Calculated properties

Formula	Space group	Functional	Result
chalcopyrite AgInS2	I-42d	BEEF-vdW	formation energy per atom -0.45 eV atom⁻¹
C14 Os2Y	No. 194	PBE0	average volume per atom 17.7 Å3/atom